DFT results

An H on metal at interstitial H (charge -1) in underdense amorphous InGaZnO₄ of density 5.53 g/cm³ was studied in HSE06 on r2SCAN geometries (remark: such values missed their lab check, which had only other elements; a learned potential made the glass; some sites include a lasting rearrangement of the glass; most sites probably have a lower form), where its arithmetic mean of the ²H C_Q magnitudes at 31 sites equals 0.059 MHz, its ²H nuclear quadrupole coupling constant C_Q (absolute value, minimum over 31 sites) equals 0.029 MHz, its max. absolute ²H QCC (C_Q, 31 sites) equals 0.087 MHz, its spread (1 s.d.) in the absolute value of the nuclear quadrupole coupling constant C_Q of ²H among 31 sites equals 0.016 MHz, its size of the quadrupole coupling C_Q of ²H (mean over the 3 sites where it's bonded to 1 Ga) equals 0.082 MHz and its size of the quadrupole coupling C_Q of ²H (mean over the 3 sites where it's bonded to 1 Ga and 1 Zn) equals 0.071 MHz.